Computed values

We ran GGA-PBEsol on the (11-20) surface of Zr2ZnN [R-3m] (8.1 Å film) and found that its work function is 3.2 eV.
When the (010) surface of TiCoAl4 [Amm2] (3.9 Å film) is calculated with HSE12, the work function is 4.4 eV.
When Au4Ag3 (010) [No. 71] (10.2 Å film) is calculated with GGA-PBEsol, the work function is 4.8 eV.
When Au7Ag2In2 (110) [No. 12] (18.6 Å film) is calculated with r²SCAN, the work function is 4.5 eV.
When Ta incorporated on the Ti sublattice in a sheet of TiS2 (11.1% Ta) is calculated with DFT-LDA, the work function is 5.9 eV.
When LaPdSb2 (100) [No. 129] (9.0 Å film) is calculated with HISS+SOC, the work function is 3.9 eV.
We ran optB86b-vdW on a film with its surfaces parallel to the (10-10) planes of PdAuSb2 (about 15 Å thick, with Sn for the outermost Sb) and found that its work function is 4.4 eV.
When CaCo2As2 (100) [No. 129] (4.0 Å film) is calculated with r²SCAN, the work function is 3.6 eV.